According to PBE0-D3(BJ)/SMD//B3LYP-D4, the aqueous cleavage of the Si-Ge bond of SiH2(GeH3)-GeH3 (a cluster model of SiGe) by HF (no further explicit waters, etchant at 1 mol/L, direct path with no adduct) (remark: this method missed its lab check) has a Gibbs energy of the reactant complex relative to the separated reactants (25 °C) of 19.1 kJ/mol, a Gibbs energy of the transition state relative to the separated reactants (Si-F forms, Si-Ge breaks and H transfer, 25 °C) of 186.6 kJ/mol and a Gibbs energy of the product complex relative to the separated reactants (25 °C) of -53.7 kJ/mol. According to PBE0-D3(BJ)/SMD//B3LYP-D4, the aqueous cleavage of the Si-O bond of Si(OH)3-OGe(OH)3 (a cluster model of SiGe's oxide) by HF with HCl (3 further explicit waters, etchant at 1 mol/L, its parts already together, associative path) (remark: this method missed its lab check) has a Gibbs energy of the reactant complex relative to the separated reactants (25 °C) of 0.2 kJ/mol, a Gibbs energy of the first transition state relative to the separated reactants (Si-F forms, 25 °C) of 55.2 kJ/mol, a Gibbs energy of the first intermediate relative to the separated reactants (adduct, 25 °C) of 25.0 kJ/mol, a Gibbs energy of the second transition state relative to the separated reactants (H transfer, 25 °C) of 26.4 kJ/mol, a Gibbs energy of the second intermediate relative to the separated reactants (adduct, 25 °C) of 13.8 kJ/mol and a Gibbs energy of the third transition state relative to the separated reactants (Si-O breaks, 25 °C) of 21.6 kJ/mol. At the PBE0-D3(BJ)/SMD//B3LYP-D4 level, the splitting of MoO₂(OH)-OMoO₂OH (model cluster for MoO₃) at its Mo–O bond by aqueous HF with two etchant molecules taking part (3 additional explicit water molecules, 1 M preassociated etchant, incoming ligand binds to the metal first) (remark: this method missed its lab check; includes the metal's uptake of water; the metal may hold too few waters; forms with a further bridge, which can be much lower, were left out) shows a Gibbs energy of the reactant complex relative to the separated reactants (25 °C) of 20.1 kJ/mol, a Gibbs energy of the first transition state relative to the separated reactants (Mo-F forms, 25 °C) of 34.3 kJ/mol, a Gibbs energy of the first intermediate relative to the separated reactants (with the bond whole and a new group other than water on the metal, 25 °C) of 10.8 kJ/mol and a Gibbs energy of the third transition state relative to the separated reactants (Mo-O breaks, 25 °C) of 26.2 kJ/mol. According to PBE0-D3(BJ)/SMD//B3LYP-D4, the aqueous cleavage of the Si-O bond of Si(OH)3-OC2H5 (a cluster model of deposited SiO2) by HF with H3O⁺ (3 extra explicit H2O, [preassociated etchant] = 1 M, associative mechanism) (remark: this method missed its lab check) has a Gibbs energy of the reactant complex relative to the separated reactants (25 °C) of 17.4 kJ/mol, a Gibbs energy of the first transition state relative to the separated reactants (Si-F forms and 3 H transfers, 25 °C) of 63.5 kJ/mol, a Gibbs energy of the intermediate relative to the separated reactants (adduct, 25 °C) of 15.5 kJ/mol, a Gibbs energy of the second transition state relative to the separated reactants (Si-O breaks, 25 °C) of 19.5 kJ/mol and a Gibbs energy of the product complex relative to the separated reactants (25 °C) of -8.6 kJ/mol.